Sr<sub>2</sub>CuCoN<sub>2</sub> (Pmmm) was studied in HSE, where its theoretical minimum direct band gap equals 0.88 eV.
perovskite SrHfS3 (Pnma) was studied in HSE, where its theoretical minimum direct band gap equals 2.31 eV and its theoretical band gap with SOC equals 2.21 eV.
Within HSE, LiGaO<sub>2</sub> (Pna2<sub>1</sub>) is found to have a theoretical minimum direct band gap of 5.09 eV and a theoretical band gap with SOC of 5.09 eV. Experimentally, LiGaO2 (Pna21) has a band gap of 5.6 eV (orthorhombic).
Ag<sub>2</sub>HgGeSe<sub>4</sub> (I-42m) was studied in HSE, where its theoretical minimum direct band gap equals 0.52 eV, its theoretical band gap with SOC equals 0.43 eV, its theoretical density equals 6.24 g cm⁻³ and its E<sub>hull</sub> (compound itself excluded from the hull) equals -4 meV atom⁻¹.
Ba4RuO6 (R-3c) was studied in HSE, where its theoretical minimum direct band gap equals 1.89 eV and its theoretical band gap with SOC equals 1.81 eV.
Within r²SCAN+U, KCrO<sub>2</sub> (P6<sub>3</sub>/mmc) is found to have a theoretical minimum direct band gap of 3.45 eV.
RbSbTeO<sub>6</sub> (Imma) was studied in HSE, where its theoretical minimum direct band gap equals 3.16 eV.
Within HSE, BaGa<sub>2</sub>As<sub>2</sub>O<sub>7</sub> (Pnma) is found to have a theoretical minimum direct band gap of 4.76 eV and a theoretical band gap with SOC of 4.65 eV.
α-La<sub>2</sub>S<sub>3</sub> was studied in HSE06+D3, where its theoretical minimum direct band gap equals 1.61 eV, its theoretical density equals 5.20 g cm⁻³ and its E<sub>hull</sub> (compound itself excluded from the hull) equals -100 meV atom⁻¹. As measured, it has a density of 4.9 g/cm³ (α, pycnometry). As measured, La2S3 (γ, Th3P4-defect structure, I-43d) has an optical gap of 2.8 eV.
Within HSE, AgGa<sub>3</sub>As<sub>2</sub>Se<sub>2</sub> (P-4m2) is found to have a theoretical minimum direct band gap of 0.91 eV, a theoretical density of 5.39 g cm⁻³ and an E<sub>hull</sub> (compound itself excluded from the hull) of 17 meV atom⁻¹.
Zn<sub>2</sub>AuAlS<sub>4</sub> (I-42m) was studied in HSE, where its theoretical minimum direct band gap equals 2.49 eV, its theoretical band gap with SOC equals 2.42 eV, its theoretical density equals 4.91 g cm⁻³ and its E<sub>hull</sub> (compound itself excluded from the hull) equals 67 meV atom⁻¹.
CsO<sub>3</sub> (P2<sub>1</sub>/c) was studied in HSE, where its theoretical minimum direct band gap equals 3.38 eV, its theoretical band gap with SOC equals 3.28 eV, its theoretical density equals 3.45 g cm⁻³ and its E<sub>hull</sub> (compound itself excluded from the hull) equals 78 meV atom⁻¹.
Within HSE, MgCdO2 (Pmc21) is found to have a theoretical minimum direct band gap of 2.67 eV, a theoretical density of 5.04 g cm⁻³ and an E<sub>hull</sub> (compound itself excluded from the hull) of 62 meV atom⁻¹.
K<sub>2</sub>S<sub>3</sub> (Cmc2<sub>1</sub>) was studied in HSE, where its theoretical minimum direct band gap equals 2.42 eV.
Sr<sub>2</sub>SF<sub>2</sub> (P-3m1) was studied in HSE, where its theoretical minimum direct band gap equals 4.64 eV.
Within HSE, Cu2ZnSiSe2S2 (C2) is found to have a theoretical minimum direct band gap of 2.06 eV and a theoretical band gap with SOC of 2.03 eV.